First-principles data

We ran DFT-PBEsol on Ba3 O5 S1 Sc2 in P4/mmm and found that its density is 5.34 g/cm^3. When Br6 Cs1 Cu2 Sc1 in P-1 is calculated with r²SCAN+rVV10, the density is 4.32 g/cm^3, the E_hull (compound itself excluded from the hull) is 34 meV/atom and the crystal binding energy relative to isolated atoms is 3.55 eV per atom. We ran r²SCAN+rVV10 on Hf1 Rh1 in Pm-3m (no spin) and found that its density is 13.71 g/cm^3, its crystal binding energy relative to isolated atoms is 7.13 eV per atom and its DOS(EF) is 0.857 per eV per atom. We ran r²SCAN+rVV10 on Na1 Ni1 Si1 in P4/nmm and found that its density is 3.50 g/cm^3, its E_hull (compound itself excluded from the hull) is 102 meV/atom, its crystal binding energy relative to isolated atoms is 3.84 eV per atom and its DOS(EF) is 0.32 per eV per atom. When Sn3Te4 in R-3m is calculated with r²SCAN+rVV10, the density is 6.45 g/cm^3, the E_hull (compound itself excluded from the hull) is 0 meV/atom, the crystal binding energy relative to isolated atoms is 3.13 eV per atom and the DOS(EF) is 0.45 per eV per atom. We ran r²SCAN+rVV10 on O2 Sr1 in I4/mmm and found that its density is 4.83 g/cm^3, its E_hull (compound itself excluded from the hull) is -114 meV/atom and its crystal binding energy relative to isolated atoms is 4.71 eV per atom. Experimentally, it has a density of 4.78 g/cm³. We ran DFT-r2SCAN on Dy4 S4 Te3 in C2/m and found that its density is 6.33 g/cm^3 and its E_hull (compound itself excluded from the hull) is -1 meV/atom. When Ca1 I5 La1 in P2/m is calculated with r²SCAN+rVV10, the density is 4.68 g/cm^3, the E_hull (compound itself excluded from the hull) is 81 meV/atom and the crystal binding energy relative to isolated atoms is 3.68 eV per atom. We ran DFT-PBE on L12 TiNi3 in Pm-3m and found that its density is 7.90 g/cm^3, its E_hull (compound itself excluded from the hull) is 16 meV/atom, its crystal binding energy relative to isolated atoms is 5.36 eV per atom and its DOS(EF) is 0.24 per eV per atom. When Pb2BiF7 in Cm is calculated with DFT-PBEsol, the density is 8.11 g/cm^3. We ran r²SCAN+rVV10 on Os2 Si2 Y1 in I4/mmm and found that its density is 10.54 g/cm^3, its E_hull (compound itself excluded from the hull) is -94 meV/atom, its crystal binding energy relative to isolated atoms is 7.01 eV per atom and its DOS(EF) is 0.51 per eV per atom. We ran DFT-r2SCAN on F6 K1 Li1 Si1 in P63mc and found that its density is 2.71 g/cm^3 and its crystal binding energy relative to isolated atoms is 4.74 eV per atom. We ran DFT-r2SCAN on Ni6Si2B in P-62m and found that its density is 7.73 g/cm^3, its E_hull (compound itself excluded from the hull) is -16 meV/atom, its crystal binding energy relative to isolated atoms is 5.29 eV per atom and its DOS(EF) is 0.41 per eV per atom. We ran DFT-PBEsol on Y2Ir2Al in Immm and found that its density is 9.93 g/cm^3 and its DOS(EF) is 0.52 per eV per atom. When F6 Na1 Rb1 Th1 in P-3 is calculated with DFT-r2SCAN, the density is 5.30 g/cm^3, the E_hull (compound itself excluded from the hull) is -9 meV/atom and the crystal binding energy relative to isolated atoms is 5.31 eV per atom. When Np1 Ru2 Si2 in I4/mmm is calculated with DFT-r2SCAN, the density is 9.81 g/cm^3, the E_hull (compound itself excluded from the hull) is -156 meV/atom, the crystal binding energy relative to isolated atoms is 6.12 eV per atom and the DOS(EF) is 0.51 per eV per atom.